Calculated properties

Formula	Symmetry	System	Functional	Remark	Highest optical phonon frequency at Γ [cm⁻¹]
C3BrN	No. 11	at 2 gigapascals	PET-MAD-S 1.6+D3(BJ) (machine-learned potential)	without LO-TO splitting	2313
anti-NiAs-type NbN	-	+0.8% strain applied along the [0001] axis	HSE12	without LO-TO splitting	700
AsN2F5	No. 71	-	r²SCAN+D3(BJ)	without LO-TO splitting	2419
TaNb2W3	No. 38	-	DFT-HSE06	without LO-TO splitting	246
TlPS2TeSe	No. 1	-	PET-OMAD-S (machine-learned potential)	without LO-TO splitting	508
Cu3Ti-type Cu3Sn	-	(001) in-plane biaxial strain of -0.8%	DFT-r2SCAN	without LO-TO splitting	226
NiCu4	I4/m	-	DFT-PBEsol	without LO-TO splitting	250
CdMg7O8	No. 156	-	r²SCAN+D3(BJ)	without LO-TO splitting	591
HfZrO4	No. 65	(100) in-plane biaxial strain of +1%	DFT-r2SCAN	without LO-TO splitting	781
Zn2Si	No. 225	-	DFT-r2SCAN	without LO-TO splitting	243
Al2B4N3P3	C222	+3% uniaxial strain along [100]	DFT-r2SCAN	without LO-TO splitting	891
MgZnHg2SeTe3	No. 25	-	DFT-r2SCAN	without LO-TO splitting	254